Relaxed structures from a DFT study of interstitial H near the interface of amorphous Al2O3 on ZnO(11-20)

They can include metastable forms and reference structures, such as a clean host or a free molecule. Learned potentials proposed many of the starting structures, and made any amorphous part.

A periodic cell (Al50HO139Zn64, charge -1), relaxed in r2SCAN:
254
Lattice="11.2082 0 0 0 10.4233 0 0 0 24.4161" pbc="T T T"
Zn 7.521 2.702 0.26
O 3.948 7.16 0.523
O 9.661 1.72 0.607
Zn 3.834 5.159 0.628
O 7.56 10.039 0.589
Zn 9.552 10.188 0.583
O 7.539 4.604 0.736
Zn 1.865 2.619 0.801
O 1.871 4.628 0.783
O 9.47 7.274 0.833
Zn 2.001 7.926 0.769
Zn 7.635 7.92 0.805
O 1.998 9.827 0.807
Zn 3.749 0.077 0.936
O 3.785 2.084 0.86
Zn 9.302 5.238 0.918
O 6.722 2.092 2.196
Zn 6.732 0.139 2.291
Zn 10.341 2.536 2.253
O 4.723 4.665 2.31
Zn 6.632 5.223 2.276
Zn 4.826 7.821 2.257
O 4.878 9.81 2.344
O 10.382 9.777 2.34
Zn 1.028 10.417 2.35
O 1.034 1.981 2.403
Zn 4.885 2.7 2.404
O 10.404 4.534 2.371
O 1.13 7.197 2.431
O 6.681 7.22 2.354
Zn 10.481 7.821 2.417
Zn 1.03 5.245 2.486
O 9.471 1.986 3.928
Zn 7.611 2.646 3.856
O 7.58 4.618 3.935
O 3.911 7.231 3.906
O 7.612 9.817 3.894
Zn 3.904 0.011 3.958
Zn 9.479 0.009 3.954
O 3.906 1.995 3.957
Zn 2.029 2.6 3.982
O 2.021 4.578 4.021
Zn 9.454 5.191 3.995
Zn 3.87 5.256 3.978
O 9.488 7.172 3.988
Zn 7.625 7.834 3.96
Zn 2.048 7.864 4.024
O 2.029 9.832 3.977
Zn 6.709 0.013 5.536
O 6.71 1.992 5.509
Zn 10.426 2.598 5.54
Zn 1.081 0.005 5.589
O 1.089 1.981 5.591
Zn 4.847 2.625 5.575
O 4.813 4.604 5.58
O 10.428 4.576 5.589
Zn 1.082 5.212 5.64
Zn 6.686 5.226 5.565
O 1.101 7.19 5.615
O 6.701 7.202 5.578
Zn 4.839 7.829 5.552
Zn 10.437 7.812 5.589
O 4.843 9.805 5.555
O 10.425 9.792 5.565
Zn 7.653 2.59 7.139
O 7.647 9.784 7.136
Zn 3.901 0.002 7.169
O 3.916 1.983 7.18
O 9.518 1.955 7.166
Zn 2.046 2.606 7.193
O 2.035 4.58 7.235
O 7.638 4.567 7.154
Zn 3.901 5.212 7.232
Zn 9.509 5.184 7.234
O 3.911 7.188 7.164
O 9.51 7.163 7.194
Zn 2.044 7.81 7.235
Zn 7.647 7.809 7.197
O 2.037 9.787 7.18
Zn 9.512 10.4 7.215
O 6.743 1.947 8.765
O 1.133 1.964 8.813
Zn 4.888 2.604 8.788
Zn 10.458 2.555 8.788
O 10.46 4.531 8.828
O 4.833 4.579 8.844
Zn 6.705 5.188 8.777
O 1.125 7.154 8.849
O 6.718 7.165 8.811
Zn 4.853 7.808 8.79
Zn 10.467 7.78 8.799
O 4.856 9.784 8.751
O 10.452 9.757 8.821
Zn 1.101 10.405 8.805
Zn 6.728 10.39 8.78
Zn 1.117 5.173 8.888
O 7.662 4.522 10.33
O 7.678 9.713 10.336
Zn 3.909 0.003 10.361
O 9.543 1.849 10.386
O 4.004 1.988 10.413
Zn 7.686 2.547 10.384
Zn 2.142 2.611 10.373
O 3.951 7.144 10.385
O 9.539 7.096 10.376
Zn 7.674 7.744 10.43
Zn 2.093 7.77 10.45
O 2.061 9.741 10.357
O 2.058 4.584 10.5
Zn 9.539 5.105 10.496
Zn 3.948 5.168 10.542
Zn 9.547 10.277 10.524
Zn 10.58 2.394 11.939
O 4.908 9.726 11.889
O 1.263 1.831 11.983
O 6.795 1.839 12.048
O 10.57 4.359 12.045
Zn 10.432 7.637 12.047
Zn 4.908 2.59 12.132
Zn 6.807 5.115 12.052
O 6.744 7.118 12.143
Zn 4.862 7.725 12.063
O 10.527 9.632 12.148
Zn 6.793 10.232 12.065
Zn 1.186 10.263 12.08
O 4.927 4.575 12.177
O 1.16 7.221 12.185
Zn 1.219 5.154 12.278
O 8.05 4.099 13.081
O 9.201 6.49 13.129
O 8.102 9.278 13.135
O 2.615 9.48 13.194
O 3.69 1.591 13.295
O 3.626 6.819 13.267
O 9.351 1.514 13.4
Al 7.794 2.427 13.437
Al 2.167 2.453 13.449
O 2.55 4.197 13.406
Al 7.851 7.573 13.514
Al 2.239 7.82 13.53
Al 4.147 10.324 13.472
Al 9.683 4.825 13.596
Al 4.118 5.153 13.854
Al 9.634 9.941 13.863
O 0.263 5.537 14.307
O 0.7 2.823 14.352
O 5.553 9.977 14.397
H 5.563 6.108 14.496
O 11.144 0.255 14.59
O 10.009 8.327 14.729
O 6.876 1.926 14.839
Al 10.475 1.947 14.815
O 4.827 3.839 14.884
O 9.577 3.677 14.998
Al 11.182 7.056 15.13
O 1.393 8.117 15.089
Al 1.348 4.297 15.311
O 7.592 7.418 15.27
Al 6.816 0.194 15.37
O 8.588 10.276 15.527
O 2.911 5.528 15.586
Al 1.027 9.856 15.716
O 2.468 0.332 15.84
Al 6.149 3.129 15.959
Al 6.28 6.495 16.078
O 2.407 3.033 16.166
O 6.857 4.792 16.173
Al 9.016 7.918 16.21
Al 3.803 4.05 16.34
O 4.973 7.73 16.356
O 10.128 1.829 16.569
O 10.303 6.72 16.608
Al 9.923 3.594 16.732
O 0.283 4.434 16.785
Al 3.14 1.498 16.986
Al 3.502 6.71 16.969
O 6.342 0.031 17.052
Al 9.465 0.209 17.09
O 4.678 2.609 17.091
O 11.094 9.74 17.201
O 7.285 2.731 17.354
O 4.493 5.291 17.509
Al 5.019 9.077 17.646
O 1.751 6.736 17.677
O 8.748 8.775 17.715
Al 7.374 4.653 17.859
Al 0.16 5.891 17.931
O 7.155 6.558 17.864
O 3.967 0.033 17.953
O 9.15 4.431 18.117
Al 7 1.246 18.206
O 3.865 7.842 18.443
O 8.666 0.739 18.614
O 2.145 1.542 18.586
Al 7.567 8.003 18.806
Al 11.074 9.015 18.845
O 2.764 4.115 18.994
Al 4.503 4.412 19.054
O 10.71 7.282 19.114
Al 2.326 7.575 19.122
O 6.153 9.054 19.144
Al 1.309 3.026 19.169
O 6.277 4.183 19.231
Al 2.827 0.059 19.257
O 0.34 4.715 19.332
O 1.609 9.174 19.319
O 10.85 2.354 19.368
Al 9.944 3.928 19.696
O 6.283 1.455 19.914
Al 9.667 1.245 20.084
O 10.372 9.929 20.203
O 8.644 2.76 20.33
Al 5.732 10.223 20.424
Al 6.971 3.123 20.486
O 2.172 6.589 20.499
O 8.138 7.654 20.455
Al 9.808 6.924 20.612
Al 2.382 4.766 20.739
O 3.933 10.252 20.705
O 4.231 4.656 20.83
O 9.488 5.2 20.897
O 1.687 3.062 20.962
O 6.9 4.351 21.811
O 11.028 7.59 21.768
O 6.657 9.628 21.826
O 1.386 0.132 22.043
O 10.142 1.163 21.991
Al 10.875 9.919 21.955
Al 5.316 5.051 22.13
O 5.461 6.813 22.147
Al 1.612 7.081 22.142
Al 7.109 7.756 22.081
Al 1.633 1.936 22.245
O 1.895 5.275 22.432
Al 3.147 10.089 22.358
Al 8.653 4.915 22.477
O 2.939 8.25 22.551
O 3.299 1.559 22.743
O 8.477 6.763 22.778
O 8.797 3.301 23.151
Al 10.121 2.248 23.394
Al 4.59 7.899 23.406
O 10.158 9.203 23.433
O 4.656 4.156 23.54
Al 10.219 7.343 23.537
O 6.128 1.553 23.639
O 0.677 2.707 23.558
O 10.322 5.312 23.598
O 4.525 9.789 23.591
Al 6.369 10.14 23.593
Al 4.561 2.379 23.682
Al 0.863 5.118 23.809
O 6.401 8.227 23.793
O 0.874 7.002 23.927

A periodic cell (Al50HO139Zn64, net moment 1 μB), relaxed in r2SCAN:
254
Lattice="11.2082 0 0 0 10.4233 0 0 0 24.4161" pbc="T T T"
Zn 7.518 2.714 0.258
O 3.935 7.174 0.515
O 9.675 1.743 0.596
Zn 3.824 5.174 0.619
O 7.558 10.065 0.588
Zn 9.551 10.211 0.594
O 7.539 4.624 0.706
O 3.777 2.094 0.848
Zn 1.858 2.632 0.797
O 1.862 4.633 0.759
O 9.466 7.291 0.844
Zn 1.985 7.927 0.774
Zn 7.63 7.945 0.816
O 1.989 9.828 0.807
Zn 3.735 0.086 0.933
Zn 9.297 5.259 0.942
O 6.721 2.099 2.189
Zn 6.728 0.144 2.298
Zn 10.341 2.536 2.261
O 4.723 4.664 2.288
Zn 6.631 5.224 2.259
Zn 4.821 7.823 2.253
O 4.874 9.813 2.333
O 10.378 9.785 2.347
O 1.034 1.981 2.396
Zn 4.88 2.699 2.396
O 10.402 4.534 2.373
O 1.122 7.195 2.434
O 6.677 7.221 2.353
Zn 10.477 7.829 2.433
Zn 1.027 10.416 2.356
Zn 1.03 5.243 2.473
O 3.904 1.982 3.945
O 9.472 1.978 3.934
Zn 7.612 2.639 3.854
O 7.58 4.611 3.919
O 3.908 7.222 3.902
O 7.61 9.807 3.893
Zn 9.477 0 3.966
Zn 2.026 2.586 3.987
O 2.019 4.566 4.007
Zn 3.867 5.245 3.956
Zn 9.455 5.183 3.999
O 9.484 7.164 3.998
Zn 7.62 7.822 3.963
Zn 2.044 7.852 4.027
O 2.027 9.822 3.983
Zn 3.903 10.421 3.954
O 6.712 1.973 5.508
Zn 10.429 2.577 5.55
Zn 4.838 7.808 5.546
Zn 6.71 10.416 5.538
O 1.093 1.962 5.604
Zn 4.846 2.601 5.562
O 4.816 4.581 5.552
O 10.427 4.555 5.59
Zn 1.082 5.19 5.626
Zn 6.688 5.205 5.552
O 1.1 7.169 5.621
O 6.7 7.182 5.585
Zn 10.436 7.793 5.599
O 4.844 9.783 5.552
O 10.427 9.774 5.576
Zn 1.083 10.409 5.599
Zn 7.659 2.562 7.133
O 7.64 4.54 7.144
O 7.65 9.758 7.141
O 3.915 1.949 7.168
O 9.525 1.929 7.185
Zn 2.045 2.571 7.217
O 2.032 4.548 7.225
Zn 3.894 5.183 7.184
Zn 9.509 5.158 7.229
O 9.512 7.139 7.211
O 3.911 7.16 7.167
Zn 2.042 7.782 7.238
Zn 7.648 7.783 7.199
O 2.038 9.76 7.196
Zn 3.904 10.393 7.165
Zn 9.516 10.373 7.226
O 6.754 1.918 8.77
Zn 10.469 2.519 8.805
Zn 4.891 2.559 8.765
O 4.842 4.538 8.789
O 10.448 4.498 8.833
Zn 6.713 5.157 8.76
O 6.726 7.134 8.83
Zn 4.86 7.772 8.782
Zn 10.471 7.751 8.81
O 4.864 9.745 8.754
O 10.457 9.727 8.839
Zn 1.106 10.378 8.818
Zn 6.737 10.359 8.782
O 1.144 1.934 8.856
Zn 1.104 5.132 8.864
O 1.129 7.116 8.862
O 7.652 4.498 10.335
O 7.707 9.681 10.339
Zn 3.899 10.368 10.349
O 9.582 1.829 10.435
O 3.984 1.927 10.379
Zn 7.724 2.517 10.365
Zn 3.912 5.133 10.411
O 3.949 7.113 10.401
O 9.564 7.062 10.409
Zn 7.703 7.715 10.429
O 2.047 9.706 10.389
Zn 2.116 2.54 10.469
O 2.041 4.529 10.481
Zn 9.535 5.069 10.494
Zn 2.08 7.741 10.457
Zn 9.579 10.255 10.544
O 4.929 9.73 11.9
O 6.795 1.81 12.021
Zn 10.64 2.362 11.998
Zn 4.894 2.476 12.045
O 4.897 4.492 12.047
Zn 6.802 5.094 12.033
Zn 4.871 7.739 12.03
Zn 6.822 10.204 12.042
O 1.313 1.78 12.126
O 10.536 4.339 12.068
Zn 10.457 7.598 12.075
Zn 1.203 10.23 12.131
Zn 1.165 5.088 12.215
O 1.216 7.15 12.228
O 6.74 7.102 12.164
O 10.531 9.586 12.192
O 8.035 4.088 13.095
O 9.198 6.487 13.181
O 8.082 9.252 13.173
O 2.671 9.404 13.193
O 9.315 1.51 13.413
O 3.742 1.596 13.364
Al 7.763 2.412 13.408
O 2.483 4.164 13.374
O 3.755 6.77 13.372
Al 4.164 10.311 13.49
Al 9.667 4.811 13.635
Al 4.027 5.014 13.567
Al 7.837 7.551 13.557
Al 2.298 7.752 13.567
Al 2.187 2.393 13.726
Al 9.608 9.932 13.887
H 6.181 5.602 14.014
O 0.581 2.868 14.347
O 0.215 5.535 14.337
O 5.543 9.955 14.446
O 11.113 0.257 14.603
Al 10.405 1.942 14.838
O 6.808 1.974 14.815
O 4.907 4.152 14.834
O 9.973 8.328 14.802
O 9.521 3.703 15.074
Al 11.168 7.059 15.149
O 1.387 8.106 15.089
Al 1.284 4.336 15.296
O 7.541 7.354 15.329
Al 6.8 0.238 15.373
O 8.566 10.348 15.519
O 2.442 0.349 15.724
O 2.749 5.54 15.692
Al 1 9.846 15.705
O 2.509 2.978 15.787
Al 6.166 3.191 15.949
O 6.852 4.848 16.246
Al 3.78 4.137 16.263
O 4.979 7.698 16.324
Al 9.002 7.841 16.253
Al 6.33 6.538 16.405
O 10.135 1.819 16.601
O 10.308 6.668 16.635
Al 9.963 3.577 16.781
Al 3.165 1.496 16.859
O 4.659 2.664 16.925
O 0.354 4.371 16.868
Al 3.443 6.733 16.973
O 6.339 0.065 17.06
Al 9.456 0.191 17.09
O 11.094 9.729 17.204
O 7.279 2.744 17.354
O 4.53 5.351 17.472
Al 5.026 9.12 17.619
O 1.73 6.807 17.727
O 8.716 8.787 17.691
O 3.942 0.065 17.863
Al 7.413 4.58 17.916
Al 0.178 5.91 17.981
O 7.189 6.572 18.002
O 9.184 4.434 18.148
Al 7.019 1.255 18.225
O 2.145 1.601 18.437
O 3.875 7.89 18.403
O 8.672 0.738 18.621
O 2.769 4.151 18.888
Al 7.586 8.076 18.87
Al 11.098 9.033 18.861
Al 4.495 4.493 19.045
Al 1.316 3.048 19.115
O 10.687 7.308 19.129
Al 2.357 7.654 19.145
O 6.142 9.096 19.14
Al 2.828 0.143 19.198
O 6.253 4.169 19.235
O 1.628 9.247 19.306
O 10.857 2.386 19.369
O 0.379 4.752 19.406
Al 9.96 3.952 19.745
O 6.28 1.473 19.914
Al 9.675 1.263 20.091
O 10.382 9.951 20.199
O 8.636 2.779 20.315
Al 5.721 10.253 20.44
Al 6.96 3.132 20.52
O 2.178 6.648 20.494
O 8.149 7.724 20.498
Al 9.798 6.958 20.644
Al 2.316 4.81 20.678
O 3.915 10.305 20.66
O 4.183 4.734 20.793
O 1.753 3.045 20.888
O 9.469 5.23 20.913
O 6.869 4.381 21.809
O 11.027 7.631 21.774
O 6.64 9.654 21.833
O 1.377 0.166 22.036
O 10.133 1.18 21.979
Al 10.873 9.934 21.963
Al 5.279 5.085 22.11
O 5.452 6.846 22.144
Al 1.599 7.1 22.148
Al 7.098 7.786 22.114
Al 1.641 1.971 22.218
Al 3.136 10.117 22.34
O 1.823 5.278 22.374
Al 8.638 4.942 22.511
O 2.928 8.278 22.538
O 3.297 1.582 22.726
O 8.469 6.791 22.792
O 8.774 3.302 23.121
Al 10.112 2.271 23.38
Al 4.574 7.928 23.407
O 10.159 9.225 23.445
O 0.669 2.769 23.512
O 4.62 4.178 23.51
O 6.12 1.58 23.628
O 10.294 5.323 23.603
Al 10.218 7.364 23.557
O 4.513 9.815 23.575
Al 6.357 10.168 23.602
Al 4.551 2.402 23.674
Al 0.838 5.091 23.782
O 6.386 8.254 23.807
O 0.87 6.995 23.922

A periodic cell (Al50HO139Zn64, charge +1), relaxed in r2SCAN:
254
Lattice="11.2082 0 0 0 10.4233 0 0 0 24.4161" pbc="T T T"
Zn 7.541 2.7 0.26
O 3.943 7.161 0.519
O 9.703 1.74 0.595
Zn 3.835 5.162 0.619
O 7.579 10.053 0.604
Zn 9.569 10.208 0.607
O 7.557 4.615 0.689
O 3.795 2.079 0.844
Zn 1.881 2.623 0.805
O 1.878 4.62 0.762
Zn 1.995 7.913 0.785
Zn 7.648 7.938 0.842
O 2.001 9.815 0.808
Zn 3.746 0.073 0.938
O 9.479 7.278 0.852
Zn 9.313 5.251 0.956
O 6.732 2.088 2.186
Zn 6.643 5.207 2.246
Zn 6.734 0.134 2.309
Zn 10.352 2.525 2.27
O 4.735 4.649 2.284
Zn 4.829 7.809 2.255
O 4.883 9.799 2.337
O 1.044 1.968 2.392
Zn 4.889 2.685 2.397
O 10.412 4.521 2.383
O 1.125 7.182 2.438
O 6.682 7.203 2.363
Zn 10.482 7.819 2.445
O 10.386 9.774 2.359
Zn 1.036 10.403 2.354
Zn 1.038 5.232 2.471
O 3.902 1.967 3.938
O 9.47 1.964 3.935
Zn 7.612 2.626 3.856
O 7.581 4.597 3.916
Zn 3.867 5.233 3.942
O 3.904 7.209 3.898
O 7.608 9.793 3.907
Zn 2.025 2.573 3.987
O 2.021 4.553 4.011
Zn 9.454 5.171 4
O 9.479 7.151 4.002
Zn 2.042 7.841 4.03
Zn 7.616 7.808 3.973
O 2.026 9.81 3.989
Zn 3.901 10.407 3.951
Zn 9.474 10.412 3.969
O 6.702 1.96 5.508
Zn 10.417 2.566 5.55
O 4.81 4.568 5.543
Zn 6.68 5.192 5.539
Zn 4.828 7.8 5.537
Zn 6.699 10.403 5.542
O 1.08 1.953 5.602
Zn 4.836 2.589 5.552
O 10.419 4.543 5.598
Zn 1.072 5.18 5.618
O 1.086 7.159 5.619
O 6.687 7.169 5.594
Zn 10.423 7.783 5.601
O 4.833 9.773 5.56
O 10.414 9.763 5.588
Zn 1.07 10.401 5.592
Zn 7.638 2.551 7.131
O 7.622 4.529 7.145
O 3.893 1.943 7.157
O 9.503 1.921 7.186
Zn 2.024 2.568 7.211
O 2.014 4.545 7.232
Zn 3.874 5.18 7.151
Zn 9.489 5.15 7.22
O 9.486 7.129 7.211
O 3.887 7.156 7.158
Zn 2.019 7.781 7.229
Zn 7.625 7.771 7.205
O 7.625 9.746 7.16
O 2.014 9.757 7.203
Zn 3.88 10.388 7.157
Zn 9.491 10.366 7.221
Zn 4.861 2.558 8.743
Zn 6.689 5.15 8.742
O 6.721 1.908 8.774
Zn 10.442 2.518 8.796
O 4.817 4.537 8.771
O 10.421 4.495 8.84
Zn 1.07 5.139 8.848
O 6.692 7.126 8.848
Zn 4.831 7.78 8.758
Zn 10.435 7.751 8.803
O 10.422 9.725 8.85
O 4.826 9.751 8.768
Zn 6.701 10.349 8.785
Zn 1.069 10.386 8.804
O 1.116 1.942 8.857
O 1.092 7.12 8.854
O 7.639 4.468 10.323
Zn 3.843 5.164 10.33
Zn 3.847 10.388 10.344
O 9.552 1.822 10.431
O 3.937 1.95 10.363
Zn 7.697 2.487 10.357
O 3.904 7.14 10.382
O 9.51 7.064 10.404
Zn 7.653 7.717 10.444
Zn 2.032 7.765 10.436
O 1.994 9.73 10.397
O 7.655 9.682 10.373
Zn 2.068 2.565 10.466
O 1.976 4.559 10.505
Zn 9.51 5.076 10.48
Zn 9.535 10.253 10.535
Zn 6.771 5.099 11.942
O 4.888 9.782 11.918
Zn 10.587 2.359 11.998
Zn 4.861 2.507 11.994
O 4.843 4.545 11.993
Zn 4.843 7.804 11.979
O 1.272 1.819 12.141
O 6.764 1.85 12.059
O 10.425 4.327 12.11
Zn 10.394 7.615 12.062
Zn 6.789 10.232 12.062
Zn 1.119 10.272 12.112
Zn 1.045 5.115 12.217
O 6.666 7.07 12.223
O 1.143 7.186 12.211
O 10.449 9.597 12.218
O 9.161 6.496 13.171
O 7.99 9.247 13.242
O 2.598 9.493 13.189
O 7.849 4.18 13.256
O 3.669 6.883 13.309
O 9.273 1.572 13.424
O 3.739 1.665 13.361
O 2.413 4.209 13.37
Al 3.876 5.155 13.375
Al 7.717 2.458 13.452
Al 2.211 7.842 13.524
Al 4.112 10.364 13.499
Al 7.784 7.524 13.585
Al 2.165 2.413 13.732
Al 9.585 4.828 13.678
Al 9.55 9.903 13.924
O 0.196 5.545 14.349
O 0.582 2.86 14.416
H 5.872 4.531 14.545
O 5.462 9.995 14.495
O 11.057 0.243 14.608
O 4.919 4.593 14.707
Al 10.38 1.941 14.847
O 9.883 8.289 14.844
O 6.796 1.978 14.882
O 9.505 3.715 15.117
O 1.338 8.138 15.074
Al 11.139 7.067 15.163
Al 1.302 4.357 15.3
O 7.475 7.163 15.334
Al 6.788 0.199 15.373
O 8.551 10.381 15.516
O 2.402 0.403 15.682
O 2.611 3.025 15.72
O 2.76 5.562 15.718
Al 0.977 9.868 15.703
Al 3.854 4.196 16.233
Al 6.362 2.946 16.268
O 6.814 4.681 16.33
O 4.993 7.708 16.334
Al 8.93 7.695 16.27
Al 6.232 6.416 16.482
O 10.138 1.802 16.616
O 10.306 6.616 16.65
Al 3.174 1.512 16.813
O 4.712 2.699 16.845
Al 10.021 3.562 16.81
O 0.411 4.352 16.896
Al 3.433 6.772 16.975
O 6.366 0.09 17.079
Al 9.473 0.145 17.079
O 11.101 9.707 17.214
O 4.611 5.408 17.444
O 7.43 2.637 17.582
O 8.652 8.736 17.63
Al 5.043 9.127 17.613
O 1.74 6.842 17.74
O 3.948 0.072 17.806
Al 7.483 4.586 18.01
Al 0.201 5.913 18.006
O 7.213 6.506 18.012
O 9.25 4.447 18.17
Al 7.117 1.105 18.361
O 2.193 1.632 18.397
O 3.906 7.894 18.421
O 8.768 0.615 18.675
O 2.826 4.184 18.839
Al 7.594 8.047 18.874
Al 11.14 9.032 18.883
Al 1.367 3.069 19.094
Al 4.53 4.554 19.064
O 10.695 7.311 19.137
O 6.171 9.112 19.135
Al 2.864 0.167 19.175
Al 2.387 7.676 19.167
O 6.265 4.148 19.256
O 1.669 9.272 19.292
O 10.911 2.386 19.374
O 0.436 4.756 19.43
Al 10.01 3.939 19.775
O 6.33 1.424 19.981
Al 9.75 1.244 20.118
O 10.451 9.933 20.235
O 8.676 2.756 20.303
Al 7 3.102 20.549
O 2.19 6.661 20.501
O 8.156 7.703 20.495
Al 5.732 10.217 20.487
O 3.932 10.298 20.645
Al 2.327 4.827 20.677
Al 9.812 6.957 20.668
O 4.196 4.776 20.793
O 1.826 3.04 20.859
O 9.497 5.22 20.921
O 6.891 4.373 21.81
O 11.049 7.625 21.788
O 6.665 9.62 21.855
O 1.41 0.174 22.049
O 10.173 1.173 21.988
Al 10.916 9.924 21.995
Al 5.301 5.08 22.121
Al 7.117 7.769 22.14
Al 1.683 1.983 22.209
O 5.475 6.84 22.153
Al 1.615 7.093 22.167
Al 3.156 10.113 22.346
O 1.832 5.269 22.368
Al 8.669 4.934 22.53
O 2.947 8.274 22.54
O 3.336 1.578 22.713
O 8.503 6.788 22.786
O 8.792 3.28 23.104
Al 10.142 2.27 23.383
Al 4.59 7.919 23.42
O 0.698 2.791 23.492
O 4.639 4.166 23.508
O 10.193 9.217 23.468
O 6.148 1.565 23.629
O 10.307 5.305 23.611
Al 10.243 7.356 23.574
O 4.534 9.807 23.576
Al 6.379 10.152 23.624
Al 4.58 2.39 23.677
Al 0.851 5.058 23.779
O 6.401 8.235 23.831
O 0.888 6.974 23.931
